Simulation summary

[DFT (PBE)] Li2Al2SiGe3O12 (space group P1): atomic volume = 10.8 Å^3/atom
[HSEsol] Cd1 Cl4 Ni1 (space group C2/m, No. 12), 2D slab, thickness 1 layer: calculated bandgap = 4.25 eV